## KCuSe [P63/mmc, No. 194], As-on-Se substitution, 1 in 8
PET-OMat-S (machine-learned potential) results
substitutional energy: 1.3 eV

## Hf2TiCu4Si4 [Immm, No. 71]
GGA-PBEsol results
density of states within about 0.4 eV of the Fermi energy: 0.432 states/eV per atom
excess enthalpy over a mechanical mixture of Immm Hf3Cu4Si4 and Immm Ti3Cu4Si4: 10.77 meV atom⁻¹

## Y8CoIn3 [P63mc, No. 186], neutral Y self-interstitial, 24-atom cell
r²SCAN results
largest displacement of a host atom: 1.096 Å

## RuCoCu, (10-10) film, about 9 Å thick, with Pt for the outermost Cu
r²SCAN results
remark: doubtful
work function φ: 4.8 eV